Calculated properties

Within PBEsol, the point defect Cl_Te (site 3 of 3) in Hg₅SSeTe₃ (space group #8) (1/9 substitution) is found to have a unit-cell edge length a of 7.737 angstrom, a cell parameter along the b axis of 4.467 angstrom, a lattice parameter c of 18.51 angstrom, a mean dopant-site bond length (CN = 4) of 2.998 angstrom and a change in average atomic volume of 0.237 %.
The (112̄0) surface of Ga₂In₃As₂Sb₃ (space group #160) (4.4 Å thick layer) was studied in r2SCAN, where its ionization energy equals 5.2 eV.
Within N12-SX, Pb5S4Te (space group Immm) is found to have a calculated direct gap Eg,dir of 0.770 eV.
Within HSE06, the (101) surface of Al₅Sc₄Ba (space group #123) (13.6 Å thick layer) (remark: doubtful: it includes the strain energy of another functional's geometry) is found to have a specific surface energy of 1.2 J/m2.
Within PET-OMAD-S (machine-learned potential), the (100) surface of Au₂SrSiSe₄ (space group #23) (16.4 Å thick layer) is found to have a specific surface energy of 0.5 J/m2.
VSi₂O₆ (space group #15) was studied in HSE06, where its calculated energy gap equals 2.6 eV.
Within r2SCAN, the (112̄0) surface of Sn₂AuNi₂ (space group #156) (6.4 Å thick layer) is found to have a work function Φ of 4.6 eV.
Al₂Pd₃Hf (space group #164) was studied in HSE06, where its DOS near EF (about ±0.4 eV) equals 0.351 states/eV per atom.